Relaxed structures from a DFT study of these cases:
- an O vacancy with added H and OH near the interface of SiO2 on the polar faces of 4H-SiC
- an O vacancy near the interface of SiO2 on the polar faces of 4H-SiC

They can include metastable forms and reference structures, such as a clean host or a free molecule. Learned potentials proposed many of the starting structures, and made any amorphous part.

A periodic cell (C91H10O63Si120), relaxed in r2SCAN:
284
Lattice="11.0972 0 0 -0.4268 11.089 0 -0.8096 0.6209 25.9901" pbc="T T T"
C 4.071 4.633 0.491
C 4.947 1.629 0.629
C 3.179 7.624 0.621
C 7.971 1.042 0.728
C 0.982 5.3 0.725
C 6.166 6.861 0.695
C 8.283 9.028 0.696
C 10.864 0.101 0.775
C 1.893 2.377 0.752
C 10.02 3.052 0.789
C 7.041 3.889 0.774
C 9.192 6.067 0.809
C 0.191 8.285 0.8
C 5.316 9.813 0.77
C 2.329 10.558 0.753
Si 3.636 2.893 1.218
Si 2.763 5.85 1.162
Si 6.605 2.173 1.341
Si 5.745 5.128 1.287
Si 7.861 7.321 1.346
Si 4.886 8.084 1.325
Si 1.903 8.816 1.336
Si 7.043 10.321 1.262
Si 1.47 0.657 1.378
Si 0.614 3.576 1.379
Si 8.744 4.317 1.387
Si -0.217 6.582 1.432
Si 9.99 9.493 1.379
Si 4.045 11.041 1.351
Si 9.643 1.361 1.491
C 2.756 5.84 3.119
C 6.598 2.148 3.229
C 3.625 2.894 3.151
C 5.732 5.109 3.188
C 7.879 7.317 3.229
C 4.882 8.07 3.21
C 1.909 8.802 3.226
C 7.038 10.31 3.185
C 4.041 11.033 3.232
C 1.474 0.665 3.257
C 9.605 1.384 3.326
C 0.623 3.606 3.257
C 8.739 4.355 3.26
C -0.218 6.568 3.285
C 10.003 9.515 3.259
Si 3.19 1.175 3.849
Si 5.313 3.384 3.835
Si 2.345 4.122 3.813
Si 7.44 5.592 3.85
Si 4.452 6.339 3.817
Si 1.5 7.068 3.845
Si 6.595 8.569 3.831
Si 6.175 0.426 3.854
Si 0.214 1.892 3.915
Si 8.301 2.63 3.885
Si 10.448 4.84 3.887
Si 9.584 7.8 3.886
Si 3.61 9.304 3.858
Si 0.622 10.022 3.876
Si 8.729 10.747 3.894
C 6.17 0.414 5.749
C 5.312 3.378 5.738
C 2.343 4.122 5.728
C 7.44 5.593 5.742
C 4.453 6.34 5.723
C 1.492 7.069 5.742
C 6.589 8.563 5.732
C 3.184 1.169 5.754
C 0.2 1.894 5.79
C 8.296 2.629 5.766
C 10.442 4.846 5.766
C 9.583 7.803 5.769
C 3.606 9.301 5.754
C 0.62 10.025 5.771
C 8.723 10.751 5.776
Si 1.48 0.665 6.399
Si 9.577 1.392 6.384
Si 6.584 2.135 6.374
Si 3.612 2.89 6.381
Si 0.638 3.625 6.378
Si 8.726 4.358 6.37
Si 5.727 5.108 6.357
Si 2.761 5.84 6.378
Si -0.218 6.575 6.37
Si 7.862 7.325 6.362
Si 4.883 8.064 6.368
Si 1.906 8.794 6.386
Si 10.008 9.528 6.398
Si 7.014 10.275 6.393
Si 4.036 11.023 6.386
C 8.725 4.356 8.248
C 5.721 5.11 8.242
C -0.219 6.58 8.247
C 7.856 7.331 8.24
C 1.473 0.668 8.288
C 9.571 1.389 8.257
C 6.576 2.125 8.258
C 3.608 2.884 8.282
C 0.638 3.627 8.257
C 2.754 5.839 8.278
C 4.881 8.061 8.264
C 1.901 8.793 8.277
C 10.005 9.533 8.283
C 7.009 10.278 8.286
C 4.03 11.018 8.283
Si 6.986 3.857 8.838
Si 9.155 6.113 8.83
Si 7.868 0.916 8.917
Si 4.877 1.65 8.936
Si 1.904 2.399 8.921
Si 10.032 3.105 8.851
Si 4.027 4.607 8.917
Si 1.046 5.346 8.911
Si 6.157 6.829 8.892
Si 3.182 7.563 8.916
Si 0.191 8.299 8.904
Si 8.289 9.045 8.909
Si 5.303 9.781 8.922
Si 2.325 10.519 8.911
Si -0.671 11.264 8.909
C 10.038 3.093 10.713
C 6.973 3.849 10.689
C 9.15 6.118 10.679
C 7.867 0.921 10.831
C 1.896 2.406 10.827
C 4.027 4.608 10.827
C 1.04 5.343 10.822
C 6.155 6.827 10.791
C 3.182 7.565 10.824
C 0.181 8.294 10.796
C 8.283 9.045 10.808
C 5.3 9.78 10.828
C 2.316 10.519 10.797
C -0.68 11.271 10.803
C 4.87 1.648 10.866
Si 8.72 4.353 11.11
Si 1.462 0.67 11.403
Si 5.759 5.09 11.4
Si -0.272 6.56 11.406
Si 7.871 7.297 11.399
Si 1.886 8.797 11.422
Si 10 9.54 11.409
Si 9.576 1.423 11.46
Si 6.595 2.166 11.453
Si 3.589 2.898 11.498
Si 0.591 3.62 11.453
Si 2.752 5.841 11.46
Si 4.889 8.056 11.471
Si 7.006 10.281 11.455
Si 4.009 10.992 11.472
C 8.721 4.336 12.834
C 1.464 0.668 13.26
C 5.798 5.077 13.284
C -0.306 6.533 13.31
C 7.885 7.269 13.296
C 1.863 8.792 13.298
C 9.998 9.556 13.282
C 9.573 1.449 13.445
C 6.606 2.18 13.381
C 0.548 3.623 13.4
C 2.766 5.854 13.369
C 4.9 8.048 13.417
C 6.998 10.284 13.354
C 3.996 10.971 13.386
C 3.564 2.915 13.463
Si 7.62 5.435 13.812
Si 3.145 1.139 13.941
Si 8.339 2.877 13.893
Si 10.178 4.789 13.859
Si 4.535 6.292 13.943
Si 1.4 7.07 13.9
Si 9.575 7.815 13.877
Si 0.602 10.039 13.892
Si 6.135 0.439 13.964
Si 0.223 1.871 13.98
Si 5.329 3.408 13.977
Si 2.223 4.189 14.041
Si 6.641 8.521 13.977
Si 3.538 9.206 14.042
Si 8.712 10.776 13.954
C 8.703 4.405 15.16
H 1.227 7.159 15.342
O 9.509 7.956 15.511
O 0.666 10.21 15.539
O 5.93 0.532 15.595
O 2.999 0.981 15.593
O 0.493 1.669 15.632
O 5.453 3.614 15.612
O 4.757 6.151 15.575
O 6.961 8.539 15.605
O 8.709 10.517 15.585
O 1.94 4.462 15.655
O 3.314 8.942 15.67
H 5 0.609 15.864
Si 1.553 0.53 16.231
H 8.685 4.452 16.246
Si 8.44 9.011 16.161
Si 5.12 4.892 16.549
H 10.506 1.942 16.918
Si 2.318 5.127 17.093
O 2.358 6.739 17.061
Si 3.023 8.217 17.116
O 3.797 4.567 17.424
O 7.556 1.734 17.463
O 6.202 5.225 17.697
O 8.674 8.977 17.736
O 6.023 10.233 17.669
O 10.199 1.79 17.824
O 4.459 8.069 17.833
O 1.245 11.478 17.83
Si 6.408 0.737 18.05
O 4.9 1.422 17.955
O 2.035 9.072 18.074
O 1.38 4.626 18.314
Si 8.792 2.294 18.369
O 8.761 3.919 18.476
Si 5.499 9.017 18.608
O 8.922 6.57 18.822
Si 8.312 8.056 19.011
Si 1.422 10.288 18.953
O 6.696 8.054 19.115
O 2.823 2.631 19.196
Si 4.386 2.254 19.27
Si 5.804 5.042 19.299
H 6.638 0.682 19.482
O 5.322 3.521 19.546
Si 8.661 5.137 19.537
Si 1.756 3.746 19.636
O -0.029 10.023 19.609
H 4.793 5.994 19.745
O 8.582 1.651 19.828
O 4.761 9.694 19.862
O 0.414 3.067 20.236
O 7.168 5.208 20.155
O 2.391 10.57 20.241
O 8.916 8.733 20.336
O 4.59 1.281 20.541
O 9.708 4.908 20.743
Si 3.945 10.78 20.721
O 2.388 4.668 20.845
Si 10.065 9.745 20.849
Si 8.771 1.252 21.362
Si -0.563 3.676 21.392
O 9.338 11.063 21.439
O 1.074 6.737 21.745
O 9.537 2.554 21.954
O 7.35 0.965 22.129
O -0.224 9.032 22.055
Si 1.67 5.286 22.168
O 4.579 10.587 22.207
O 0.419 4.293 22.543
Si 0.204 7.656 22.754
Si 5.647 11.519 23.021
O 9.978 6.811 23.203
O 2.584 5.537 23.479
O 5.214 1.55 23.783
O 1.148 7.933 24.046
O 8.849 4.468 24.107
O 4.132 3.7 24.212
O 5.113 5.989 24.311
O 3.945 8.172 24.265
O 6.684 8.26 24.276
O 2.412 10.121 24.331
O 8.741 10.366 24.343
O 6.216 10.686 24.273
O 0.018 11.232 24.335
O 2.631 1.587 24.359
O 9.795 2.033 24.378
Si 9.605 5.887 24.47
Si 3.707 5.178 24.595
Si 4.094 2.198 24.727
Si 5.335 7.515 24.818
Si 2.454 8.564 24.763
Si 7.335 9.679 24.83
Si 1.517 11.321 24.901
Si 9.657 11.617 24.906
Si 8.807 3.131 25.055
O 7.441 2.162 25.318
O -0.079 5.673 25.283
O 8.56 6.772 25.35
H 0.996 3.006 25.647
H 6.265 4.497 25.67
H -0.643 8.859 25.695
H 4.476 10.447 25.667

A periodic cell (C91H10O63Si120), relaxed in r2SCAN:
284
Lattice="11.0972 0 0 -0.4268 11.089 0 -0.8096 0.6209 25.9901" pbc="T T T"
C 4.067 4.623 0.496
C 4.937 1.623 0.635
C 3.178 7.616 0.62
C 7.967 1.03 0.723
C 1.892 2.371 0.748
C 0.977 5.292 0.716
C 6.165 6.851 0.689
C 8.286 9.012 0.696
C 2.323 10.55 0.749
C 10.857 0.1 0.751
C 10.02 3.041 0.771
C 7.039 3.879 0.766
C 9.187 6.054 0.812
C 0.19 8.277 0.793
C 5.31 9.804 0.774
Si 3.632 2.886 1.225
Si 2.76 5.843 1.161
Si 6.602 2.164 1.336
Si 5.745 5.118 1.284
Si 7.86 7.308 1.347
Si 4.885 8.074 1.325
Si 1.902 8.807 1.335
Si 7.041 10.309 1.259
Si 1.465 0.651 1.37
Si 0.612 3.568 1.372
Si 8.744 4.305 1.382
Si -0.219 6.574 1.427
Si 9.991 9.487 1.369
Si 4.04 11.031 1.352
Si 9.639 1.354 1.482
C 2.76 5.832 3.115
C 1.477 0.657 3.249
C 6.603 2.139 3.224
C 3.629 2.887 3.152
C 5.737 5.1 3.184
C 7.884 7.307 3.227
C 4.888 8.06 3.208
C 1.915 8.794 3.222
C 10.01 9.51 3.249
C 7.044 10.3 3.18
C 4.044 11.025 3.231
C 9.611 1.376 3.318
C 0.628 3.598 3.25
C 8.745 4.343 3.253
C -0.212 6.56 3.279
Si 3.194 1.167 3.848
Si 5.319 3.375 3.833
Si 2.35 4.114 3.812
Si 7.447 5.582 3.846
Si 4.458 6.329 3.814
Si 1.507 7.061 3.843
Si 6.601 8.56 3.829
Si 6.181 0.417 3.851
Si 0.22 1.884 3.911
Si 8.307 2.62 3.881
Si 10.455 4.832 3.882
Si 9.591 7.793 3.88
Si 3.617 9.295 3.856
Si 0.629 10.015 3.872
Si 8.736 10.739 3.889
C 6.182 0.406 5.744
C 5.325 3.369 5.734
C 2.355 4.114 5.724
C 7.454 5.583 5.736
C 4.466 6.332 5.719
C 1.506 7.063 5.739
C 6.602 8.554 5.728
C 3.196 1.161 5.75
C 0.213 1.885 5.785
C 8.309 2.619 5.761
C 10.455 4.838 5.76
C 9.597 7.796 5.761
C 3.62 9.293 5.751
C 0.635 10.018 5.765
C 8.737 10.743 5.769
Si 1.495 0.657 6.398
Si 9.591 1.383 6.38
Si 6.598 2.126 6.372
Si 3.625 2.882 6.379
Si 0.652 3.617 6.374
Si 8.74 4.349 6.365
Si 5.742 5.1 6.353
Si 2.775 5.833 6.375
Si -0.203 6.567 6.365
Si 7.877 7.315 6.356
Si 4.898 8.056 6.365
Si 1.921 8.788 6.384
Si 10.024 9.52 6.391
Si 7.028 10.267 6.389
Si 4.05 11.015 6.383
C 8.746 4.348 8.241
C 5.741 5.103 8.236
C -0.196 6.572 8.24
C 7.878 7.321 8.23
C 1.496 0.659 8.288
C 9.591 1.381 8.252
C 6.596 2.118 8.255
C 3.628 2.876 8.279
C 0.658 3.618 8.252
C 2.775 5.832 8.273
C 4.902 8.055 8.26
C 1.925 8.789 8.276
C 10.029 9.525 8.273
C 7.03 10.269 8.28
C 4.051 11.012 8.279
Si 10.053 3.096 8.847
Si 7.008 3.851 8.834
Si 9.178 6.104 8.823
Si 7.888 0.908 8.915
Si 4.897 1.641 8.937
Si 1.924 2.392 8.919
Si 4.05 4.6 8.912
Si 1.069 5.337 8.905
Si 6.18 6.822 8.885
Si 3.205 7.557 8.914
Si 0.216 8.292 8.898
Si 8.315 9.035 8.897
Si 5.323 9.775 8.92
Si 2.353 10.515 8.92
Si -0.649 11.255 8.904
C 10.065 3.084 10.708
C 7.001 3.844 10.683
C 9.182 6.109 10.672
C 7.889 0.912 10.824
C 1.922 2.4 10.825
C 4.055 4.603 10.821
C 1.07 5.332 10.815
C 6.184 6.822 10.784
C 3.212 7.558 10.82
C 0.217 8.285 10.788
C 8.319 9.031 10.785
C 5.326 9.773 10.823
C 2.357 10.519 10.814
C -0.652 11.262 10.796
C 4.894 1.642 10.864
Si 8.747 4.345 11.105
Si 1.488 0.663 11.403
Si 5.789 5.087 11.392
Si -0.237 6.551 11.396
Si 7.902 7.29 11.387
Si 1.92 8.792 11.421
Si 10.032 9.528 11.396
Si 7.038 10.26 11.439
Si 9.598 1.413 11.451
Si 6.614 2.16 11.452
Si 3.616 2.895 11.491
Si 0.617 3.612 11.451
Si 2.782 5.836 11.454
Si 4.92 8.052 11.467
Si 4.063 10.993 11.511
C 8.757 4.331 12.83
C 1.486 0.666 13.265
C 5.827 5.084 13.278
C -0.259 6.521 13.298
C 7.923 7.254 13.285
C 1.908 8.791 13.299
C 10.043 9.54 13.265
C 7.053 10.234 13.3
C 9.593 1.438 13.427
C 6.626 2.21 13.36
C 0.577 3.615 13.407
C 2.8 5.852 13.363
C 4.939 8.047 13.415
C 4.085 10.99 13.448
C 3.59 2.919 13.457
Si 7.654 5.429 13.803
Si 9.619 7.796 13.85
Si 3.174 1.141 13.914
Si 8.36 2.868 13.884
Si 10.21 4.784 13.854
Si 4.568 6.296 13.933
Si 1.442 7.068 13.898
Si 0.637 10.028 13.883
Si 8.741 10.756 13.938
Si 0.229 1.866 13.983
Si 5.358 3.415 13.953
Si 2.253 4.192 14.039
Si 6.691 8.518 13.953
Si 3.59 9.226 14.034
Si 6.346 0.483 14.12
H 7.438 0.713 15.152
C 8.734 4.396 15.155
H 1.282 7.147 15.346
O 9.559 7.889 15.487
O 0.702 10.203 15.535
O 2.959 1.034 15.591
O 5.487 3.608 15.601
O 4.79 6.152 15.572
O 7.016 8.571 15.596
O 8.848 10.463 15.565
O 0.437 1.656 15.654
O 1.986 4.487 15.659
O 3.355 8.962 15.667
O 5.423 0.626 15.807
H 4.418 0.717 15.876
Si 8.528 8.976 16.131
Si 1.513 0.537 16.228
H 8.716 4.444 16.242
Si 5.162 4.891 16.534
H 10.292 1.762 17.029
Si 2.385 5.139 17.096
O 2.471 6.755 17.106
Si 3.086 8.259 17.119
Si 6.115 0.81 17.309
O 7.302 1.882 17.363
O 3.851 4.541 17.42
O 6.235 5.244 17.689
O 8.777 8.943 17.705
O 4.534 8.232 17.832
O 6.142 10.419 17.77
O 1.231 11.508 17.828
O 9.9 1.538 17.885
O 4.814 1.375 18.084
O 2.075 9.107 18.063
O 1.455 4.62 18.318
Si 8.53 2.184 18.393
O 8.673 3.792 18.585
Si 5.6 9.134 18.623
O 8.908 6.49 18.725
Si 1.475 10.324 18.947
Si 8.385 8.008 18.954
O 6.774 8.123 19.067
O 2.875 2.624 19.339
Si 5.808 5.086 19.284
Si 4.442 2.273 19.385
O 5.372 3.553 19.549
Si 8.631 5.108 19.533
O 0.056 10.034 19.649
Si 1.783 3.757 19.662
H 4.771 6.026 19.696
O 8.107 1.435 19.77
O 4.923 9.775 19.922
O 0.411 3.073 20.181
O 7.152 5.284 20.166
O 2.498 10.645 20.185
O 9.046 8.606 20.288
O 4.777 1.301 20.623
O 9.703 4.923 20.72
Si 10.087 9.714 20.823
Si 4.023 10.809 20.753
O 2.366 4.683 20.883
Si 8.631 1.165 21.276
Si -0.6 3.645 21.325
O 9.252 11.016 21.3
O 9.445 2.498 21.728
O 1.024 6.719 21.771
O -0.235 9.056 22.085
O 7.32 0.89 22.202
Si 1.607 5.264 22.198
O 4.529 10.558 22.274
O 0.359 4.237 22.515
Si 0.175 7.665 22.773
Si 5.609 11.482 23.085
O 9.946 6.824 23.213
O 2.512 5.503 23.517
O 5.199 1.539 23.821
O 8.839 4.456 24.087
O 1.133 7.931 24.056
O 4.111 3.692 24.208
O 9.768 2.022 24.306
O 5.076 5.982 24.297
O 3.935 8.172 24.262
O 6.676 8.242 24.264
O 2.398 10.116 24.329
O 8.716 10.361 24.323
O 6.174 10.655 24.338
O 0.003 11.226 24.323
O 2.61 1.585 24.361
Si 9.585 5.878 24.468
Si 3.678 5.166 24.602
Si 4.069 2.197 24.742
Si 5.322 7.504 24.811
Si 2.446 8.561 24.766
Si 7.327 9.655 24.837
Si 1.501 11.314 24.899
Si 9.637 11.615 24.879
Si 8.803 3.115 25.035
O 7.446 2.138 25.313
O -0.095 5.666 25.274
O 8.536 6.752 25.352
H 1.001 3.003 25.643
H 6.262 4.488 25.661
H -0.638 8.852 25.688
H 4.465 10.435 25.673

A periodic cell (C91H10O63Si120, charge +1, net moment 1 μB), relaxed in r2SCAN:
284
Lattice="11.0972 0 0 -0.4268 11.089 0 -0.8096 0.6209 25.9901" pbc="T T T"
C 4.064 4.633 0.499
C 4.934 1.632 0.639
C 3.174 7.626 0.624
C 7.962 1.04 0.727
C 0.973 5.302 0.719
C 6.161 6.862 0.693
C 8.281 9.023 0.701
C 10.852 0.11 0.756
C 1.888 2.381 0.752
C 10.015 3.051 0.776
C 7.035 3.889 0.771
C 9.184 6.065 0.814
C 0.186 8.288 0.797
C 5.306 9.814 0.779
C 2.319 10.56 0.751
Si 3.628 2.897 1.226
Si 2.756 5.852 1.161
Si 6.598 2.174 1.339
Si 5.741 5.129 1.286
Si 7.856 7.319 1.349
Si 4.881 8.084 1.327
Si 1.899 8.818 1.336
Si 7.036 10.32 1.261
Si 1.461 0.661 1.371
Si 0.608 3.578 1.373
Si 8.739 4.315 1.385
Si -0.223 6.585 1.428
Si 9.987 9.498 1.371
Si 4.036 11.041 1.354
Si 9.635 1.364 1.485
C 2.755 5.842 3.119
C 6.598 2.15 3.229
C 3.624 2.897 3.156
C 5.733 5.111 3.19
C 7.879 7.318 3.232
C 4.883 8.071 3.212
C 1.909 8.805 3.226
C 7.039 10.311 3.185
C 4.039 11.035 3.235
C 1.472 0.668 3.254
C 9.605 1.387 3.322
C 0.623 3.608 3.254
C 8.739 4.355 3.259
C -0.217 6.571 3.283
C 10.005 9.52 3.254
Si 3.189 1.178 3.847
Si 5.314 3.386 3.834
Si 2.345 4.125 3.811
Si 7.442 5.593 3.848
Si 4.453 6.34 3.815
Si 1.502 7.071 3.842
Si 6.596 8.571 3.83
Si 6.176 0.428 3.852
Si 0.214 1.895 3.91
Si 8.302 2.631 3.882
Si 10.449 4.843 3.883
Si 9.586 7.803 3.881
Si 3.611 9.306 3.856
Si 0.623 10.025 3.872
Si 8.73 10.75 3.89
C 6.177 0.417 5.75
C 5.32 3.381 5.74
C 2.349 4.125 5.728
C 7.448 5.596 5.744
C 4.461 6.343 5.724
C 1.5 7.073 5.742
C 6.596 8.566 5.734
C 3.19 1.173 5.755
C 0.206 1.897 5.789
C 8.303 2.631 5.767
C 10.449 4.849 5.765
C 9.591 7.807 5.767
C 3.614 9.303 5.755
C 0.627 10.029 5.77
C 8.73 10.755 5.775
Si 1.488 0.669 6.393
Si 9.584 1.395 6.38
Si 6.593 2.138 6.371
Si 3.619 2.893 6.376
Si 0.646 3.629 6.372
Si 8.734 4.361 6.366
Si 5.737 5.111 6.354
Si 2.769 5.844 6.373
Si -0.21 6.578 6.363
Si 7.871 7.329 6.358
Si 4.891 8.067 6.363
Si 1.914 8.797 6.379
Si 10.016 9.531 6.392
Si 7.022 10.279 6.389
Si 4.044 11.026 6.38
C 8.739 4.361 8.25
C 5.736 5.114 8.244
C -0.204 6.583 8.245
C 7.87 7.336 8.241
C 1.486 0.672 8.289
C 9.584 1.393 8.259
C 6.59 2.13 8.262
C 3.622 2.888 8.283
C 0.652 3.63 8.256
C 2.768 5.844 8.277
C 4.896 8.066 8.265
C 1.916 8.797 8.276
C 10.018 9.537 8.283
C 7.023 10.283 8.289
C 4.044 11.022 8.285
Si 10.047 3.11 8.847
Si 7.001 3.862 8.837
Si 9.171 6.118 8.824
Si 7.882 0.92 8.916
Si 4.891 1.654 8.93
Si 1.917 2.404 8.914
Si 4.043 4.612 8.91
Si 1.062 5.349 8.903
Si 6.173 6.834 8.886
Si 3.199 7.567 8.91
Si 0.207 8.302 8.894
Si 8.303 9.05 8.905
Si 5.319 9.785 8.916
Si 2.34 10.524 8.902
Si -0.657 11.268 8.902
C 10.059 3.099 10.714
C 6.994 3.853 10.695
C 9.171 6.125 10.678
C 7.885 0.927 10.841
C 1.916 2.413 10.827
C 4.049 4.614 10.825
C 1.063 5.345 10.818
C 6.176 6.834 10.792
C 3.205 7.57 10.824
C 0.204 8.296 10.79
C 8.301 9.054 10.813
C 5.321 9.784 10.832
C 2.332 10.524 10.798
C -0.659 11.275 10.801
C 4.888 1.653 10.87
Si 8.742 4.36 11.105
Si 1.48 0.679 11.395
Si 6.608 2.168 11.448
Si 0.612 3.627 11.449
Si 5.781 5.098 11.393
Si -0.245 6.562 11.392
Si 7.892 7.305 11.393
Si 1.908 8.798 11.413
Si 10.026 9.542 11.396
Si 9.6 1.429 11.453
Si 3.609 2.908 11.485
Si 2.774 5.847 11.453
Si 4.912 8.06 11.468
Si 7.02 10.29 11.456
Si 4.04 10.998 11.463
C 8.759 4.358 12.832
C 1.476 0.678 13.262
C 5.826 5.094 13.283
C -0.266 6.533 13.297
C 7.915 7.277 13.297
C 1.887 8.788 13.293
C 10.044 9.546 13.271
C 9.604 1.455 13.44
C 6.636 2.241 13.376
C 0.577 3.632 13.409
C 2.796 5.864 13.366
C 4.938 8.054 13.428
C 7.039 10.27 13.361
C 3.89 10.927 13.361
C 3.59 2.935 13.46
Si 7.651 5.448 13.811
Si 3.147 1.181 13.919
Si 8.39 2.912 13.895
Si 10.215 4.806 13.856
Si 4.563 6.299 13.941
Si 1.43 7.067 13.903
Si 9.617 7.802 13.857
Si 0.641 10.04 13.889
Si 0.241 1.891 13.998
Si 5.35 3.44 13.968
Si 2.248 4.209 14.046
Si 6.681 8.521 13.993
Si 3.564 9.182 14.048
Si 8.791 10.766 13.965
Si 6.632 0.616 14.261
H 7.705 0.902 15.247
C 8.742 4.421 15.164
H 1.272 7.155 15.35
O 9.567 7.884 15.495
O 0.721 10.217 15.537
O 3.027 1.006 15.592
O 5.486 3.609 15.612
O 4.786 6.153 15.576
O 7.023 8.579 15.625
O 8.871 10.452 15.584
H 4.552 0.631 15.725
O 5.568 0.559 15.719
O 0.501 1.677 15.658
O 1.981 4.486 15.663
O 3.344 8.953 15.676
Si 1.56 0.541 16.239
Si 8.545 8.963 16.156
H 8.726 4.463 16.25
Si 5.159 4.898 16.546
H 10.35 1.822 17.07
Si 2.373 5.129 17.109
O 2.446 6.746 17.105
Si 3.074 8.241 17.134
Si 6.125 0.782 17.33
O 7.312 1.843 17.377
O 3.846 4.543 17.422
O 6.239 5.254 17.688
O 8.784 8.933 17.726
O 4.532 8.188 17.821
O 6.1 10.389 17.795
O 1.259 11.507 17.835
O 9.91 1.516 17.873
O 4.778 1.38 17.968
O 2.078 9.102 18.074
O 1.451 4.596 18.324
Si 8.55 2.168 18.405
O 8.686 3.777 18.568
Si 5.583 9.08 18.644
O 8.914 6.473 18.729
Si 8.392 7.988 18.972
Si 1.473 10.318 18.961
O 6.778 8.092 19.067
Si 4.447 2.246 19.321
O 2.886 2.609 19.331
Si 5.823 5.056 19.286
O 5.4 3.509 19.484
Si 8.648 5.086 19.533
O 0.045 10.033 19.642
Si 1.79 3.737 19.673
H 4.778 5.975 19.723
O 8.124 1.416 19.772
O 4.888 9.688 19.944
O 0.425 3.041 20.192
O 7.166 5.244 20.165
O 2.492 10.639 20.198
O 9.047 8.592 20.302
O 4.839 1.243 20.511
O 9.726 4.9 20.71
Si 4.026 10.779 20.747
Si 10.09 9.705 20.832
O 2.374 4.669 20.885
Si 8.636 1.155 21.289
Si -0.585 3.626 21.335
O 9.251 11.002 21.31
O 9.45 2.488 21.732
O 1.026 6.708 21.768
O -0.218 9.051 22.081
O 7.318 0.89 22.202
Si 1.614 5.258 22.201
O 4.522 10.58 22.272
O 0.371 4.224 22.519
Si 0.184 7.658 22.775
Si 5.607 11.492 23.093
O 9.948 6.825 23.212
O 2.517 5.505 23.517
O 5.196 1.552 23.817
O 8.835 4.465 24.09
O 1.14 7.927 24.056
O 4.115 3.701 24.214
O 9.762 2.032 24.31
O 5.076 5.993 24.301
O 3.936 8.184 24.265
O 6.676 8.25 24.268
O 2.39 10.123 24.329
O 8.711 10.373 24.326
O 6.167 10.661 24.342
O -0.001 11.237 24.325
O 2.61 1.593 24.363
Si 9.582 5.886 24.472
Si 3.679 5.175 24.606
Si 4.068 2.206 24.745
Si 5.322 7.514 24.815
Si 2.445 8.568 24.767
Si 7.325 9.664 24.841
Si 1.497 11.323 24.9
Si 9.633 11.626 24.882
Si 8.797 3.125 25.038
O 7.441 2.147 25.317
O -0.098 5.673 25.278
O 8.535 6.763 25.355
H 0.997 3.013 25.647
H 6.258 4.498 25.666
H -0.643 8.863 25.692
H 4.46 10.444 25.677
